DFT results

Task: estimate the r2SCAN + transition-state theory with a kT/h prefactor result for a near-interface Ga dangling bond with three N back-bonds at SiO2 on both polar faces of GaN (0.7 Å into the GaN from interface 1, the Ga face, (0001), of GaN against SiO2, total charge 0, reaction: among the atoms of Ga-F + H2O, a step that breaks Ga-F, Ga-O and Ga-O and forms Ga-O, Ga-O and Ga-F) (remark: one path at one site in one model; a more direct path may be much lower; not checked against measurements).
Answer: lg k_f at 125 °C, k_f in s⁻¹ 10.4, lg k_f at 400 °C, k_f in s⁻¹ 11.6, decimal log of the backward reaction rate in 1/s at 125 °C -8.1 and decimal log of the backward reaction rate in 1/s at 400 °C 0.7